DFT results

Ca8Au2N3 [C2/m] / r2SCAN meta-GGA / 5d orbital population per Au atom (occupied states): 9.9 / band center ε_5d − EF of occupied Au states: -4.76 eV / 2p orbital population per N atom (occupied states): 4.9 / band center ε_2p − EF of occupied N states: -2.30 eV
Hf₃Mn₂Ni [No. 123] / r2SCAN meta-GGA / reflectance at a wavelength of 450 nm: 51 % / reflectance at a wavelength of 550 nm: 47 % / reflectance at a wavelength of 633 nm: 50 % / reflectance at a wavelength of 650 nm: 52 %
K₄MnF₆ [No. 167] / r²SCAN+U / Curie-Weiss temperature θCW: -0.26 K
Ca₂AgWO₆ [No. 14] / r2SCAN meta-GGA / absolute local spin moment on Ag including SOC: 0.38 Bohr magnetons
C11H12ClN3S2 [P-1] / r²SCAN+rVV10 / electron effective mass mn* (density of states): 6.6 mₑ / effective density of states for electrons at T = 300 K: 4.2e+20 per cm³ / energy difference between the first and second conduction bands: 0.08 eV / hole effective mass: 2.6 mₑ / effective hole mass for density of states calculations: 4.3 mₑ / Nv at 300 K: 2.2e+20 per cm³
EuV2PoO8 [I-4m2] / r2SCAN meta-GGA / electron effective mass mn* (density of states): 5.6 mₑ / effective density of states for electrons at T = 300 K: 3.3e+20 per cm³ / energy offset of the next same-spin conduction band: 0.30 eV / exchange splitting between the conduction band minima of the two spin channels: 0.24 eV / effective hole mass for density of states calculations: 27 mₑ / Nv at 300 K: 3.5e+21 per cm³
RbCa(NH2)3 [C2/c] / r2SCAN meta-GGA / magnitude of e²qQ/h at the Ca site: 2.92 MHz / highest ν_NQR(Ca): 0.616 MHz
Tb3WO6(BO3) [P63] / r²SCAN shifted to the HSE06 gap / index of refraction at 589 nm for light polarized perpendicular to the c-axis: 2.04 / n (E ∥ c, λ = 589 nm): 2.08
NiRhSi [No. 62] / r2SCAN meta-GGA / Bader volume averaged over Ni sites: 10.9 Å3 / Bader volume averaged over Rh sites: 15.2 Å3 / Bader volume averaged over Si sites: 9.7 Å3
CaRu₂Ga₃ [No. 63] / r2SCAN meta-GGA / unscreened plasma energy of the conduction electrons: 3.74 eV / lowest unscreened intraband plasma energy over electric-field directions: 2.77 eV / lowest plasmon excitation energy: 14.46 eV / −Re(ε)/Im(ε) at a wavelength of 633 nm: 0.55 / opaque-surface solar absorptance α_sol: 41 % / visible light transmittance of a 10 nm film: 43 %
NaAgCuF5 [C2/c] / r²SCAN shifted to the HSE06 gap / refractive index at 589 nm for light polarized along b: 0.11 / refractive index at 589 nm at 45° to the c axis: 1.11 / index of refraction at 589 nm along a principal axis tilted 31° from a: 1.36
Pt₂Zn₃ [No. 12] / r2SCAN meta-GGA / reflectance at a wavelength of 450 nm: 48 % / reflectance at a wavelength of 550 nm: 53 % / reflectance at a wavelength of 633 nm: 55 % / reflectance at a wavelength of 650 nm: 56 %
Ni₃P [No. 63] / r2SCAN meta-GGA / reflectance at a wavelength of 450 nm: 45 % / reflectance at a wavelength of 550 nm: 51 % / reflectance at a wavelength of 633 nm: 56 % / reflectance at a wavelength of 650 nm: 57 %
Rb₆SbO₅Cl [No. 216] / r²SCAN+rVV10 / calculated E_gap: 1.44 eV
BaEu₂PtO₅ [No. 117] / r2SCAN meta-GGA / unscreened plasma energy of the conduction electrons: 0.61 eV / lowest unscreened intraband plasma energy over electric-field directions: 0.49 eV / opaque-surface solar absorptance α_sol: 84 % / visible light transmittance of a 10 nm film: 86 % / interband ε2 averaged over 800–2500 nm: 4.0
Hf₂RhGe [No. 11] / r2SCAN meta-GGA / ε″ (interband, 0.5 eV): 66 / ε″ (interband, 0.75 eV): 41 / ε″ (interband, 1 eV): 32 / ε″ (interband, 1.25 eV): 26 / ε″ (interband, 1.5 eV): 19 / ε″ (interband, 2 eV): 18